Computed values

BaTaO₃ (Pm3̄m, cubic) | RPBE | atomic volume: 14.4 A^3/atom
Hf2ZrS2Se4 (Cm) | PBE+D3(BJ) | atomic volume: 23.4 A^3/atom
In4Se3S (Pm) | PBE+D3(BJ) | bulk elastic modulus: 28 GPa
GeSi₂O₆ (C2, monoclinic), uniaxial [001] strain of +1.2% | DFT-LDA | atomic volume: 12.2 A^3/atom
WRe₂S₃Se₃, freestanding sheet, isotropic in-plane strain of +2% | HSE06@PBE | calculated E_gap: 0.94 eV
Al₂Ga₄P₃As₃ (P1, triclinic) | DFT (PBEsol) | atomic volume: 21.4 A^3/atom
CrNbN2 (P4/mmm), spins ferromagnetic | AM05 | mean density of states in a window of roughly ±0.4 eV centred on E_F: 0.485 states/eV per atom | electron spin polarization in an energy window around E_F: 7.14 % | largest local spin magnetic moment μ_spin: 2.199 μ_B
Li2VNbO6 (Amm2) | HSE06 hybrid DFT | calculated E_gap: 3.75 eV
NiAs-type CuSn | DFT (PBE) | ΔH_f: -0.03 eV atom⁻¹
hcp Al (P63/mmc), +4.5% shear strain between [1-100] and [11-20] | DFT (PBEsol) | τ: 1.826 GPa
InAlO₃ (Imma, orthorhombic), (010)-plane biaxial strain: +2%, cell clamped out of plane | GLLB-SC | calculated E_g (direct): 3.399 eV
CaYScTe₂Se₂ (P2/m, monoclinic) | DFT (PBEsol) (remark: doubtful) | effective mass of electrons: 0.32 m0
ZrTi₂TaVN₅ (Imm2, orthorhombic) | LDA (VWN) | total magnetic moment per atom: 0.05 μ_B/atom
baddeleyite (ZrO₂), uniaxial [010] strain of -1.5% | r2SCAN meta-GGA (remark: doubtful) | m_h* (harmonic average over directions): 2.483 m0
BiScSTe₂, freestanding sheet, isotropic in-plane strain of +2% | MACE-MPA-0 (machine-learned potential) | energy relative to the unstrained structure: 5.300 meV atom⁻¹ | average in-plane stress σ_2D (+ tensile, − compressive): 1.394 N/m
Mo4Se4TeS3 (Cm), +3% uniaxial strain along [100], other dimensions held | GFN1-xTB (tight binding) (remark: doubtful) | m_h* (harmonic average over directions): 1.626 m0